With GGA-PBE, we obtain for Mg3Fe3As4 (#215) (remark: not the ground state) a spin polarisation near the Fermi level of -44.69 % and a largest spin moment on one atom of 1.603 μB.

Calculations on Li8VO6 (#148) (+0.75% biaxial strain in the (0001) plane) with GGA-PBE (remark: doubtful) yield a spin polarisation near the Fermi level of 99.66 %.

With PW91, we obtain for cubic SrVO3 (remark: doubtful) a spin polarisation near the Fermi level of 21.93 % and a largest spin moment on one atom of 0.466 μB.

With GGA-PBEsol, we obtain for Ba2TiRuO6 (#123) (remark: doubtful) a spin polarisation near the Fermi level of 16.48 % and a largest spin moment on one atom of 0.376 μB.

Calculations on Lu2FeCoC2 (#47) (+1.2% biaxial strain in the (100) plane) with GGA-PBEsol yield a spin polarisation near the Fermi level of -26.85 %, a largest spin moment on one atom of 1.164 μB, an energy relative to the unstrained cell of 4.592 meV/atom and a mean in-plane stress, positive in tension of 4.244 GPa.

Calculations on L12 PtNi3 (on the lattice of PtCu3) with r²SCAN yield a spin polarisation near the Fermi level of -77.16 % and a largest spin moment on one atom of 0.893 μB.

Calculations on MnPtNi6 (#225) (-0.75% uniaxial strain along [001]) with GGA-PBEsol (remark: doubtful) yield a spin polarisation near the Fermi level of -46.15 %.

Calculations on Hf2MnCo (I4/mmm) with RPBE yield a spin polarisation near the Fermi level of 10.78 % and a largest spin moment on one atom of 0.252 μB.